r²SCAN gives Ba6Ga2O10 in I4/m an atomic volume of 17.9 Å³ per atom.

r2SCAN+U predicts that TiNi4GeO8 in R3m has an atomic volume of 10.3 Å³ per atom.

r2SCAN+D4 gives ZnAl in R-3m an atomic volume of 15.0 Å³ per atom.

r²SCAN predicts that AgPt5 in P4/mmm has an atomic volume of 15.6 Å³ per atom.